Compound, Symmetry, System, Functional, "Near-Fermi-level density of states (DOS, window half-width ≈ 0.4 eV) [states/eV per atom]", DOS spin polarization near EF [%], Total spin magnetic moment of the cell [μB], Highest spin magnetic moment among all atomic sites [μB]
tetragonal IrCo₃Ag₃Cu, P-4m2, "neutral silver-on-iridium antisite (AgIr), supercell of 32 atoms", DFT-r2SCAN, 0.632, -59.67, 25.98, 2.076